Simulation summary

We ran LAK on r2SCAN geometries on an O atom (neighbours Ga at 1.85 Å (which has 5 O), In at 2.18 Å (6 O), In at 2.27 Å (6 O), In at 2.45 Å (4 O); 2.81 Å from the defect) at interstitial H (charge -1; as H on metal; nearest metals In at 1.8 Å, Zn at 2.0 Å, Ga at 2.9 Å, Ga at 3.0 Å and Ga at 3.2 Å) in am-InGaZnO₄ (remark: such values missed their lab check; a learned potential made the glass; usually not the lowest form at this charge; includes a lasting rearrangement of the glass) and found that its C_Q (e²qQ/h) of ¹⁷O is -2.82 MHz and its EFG asymmetry parameter η is 0.43.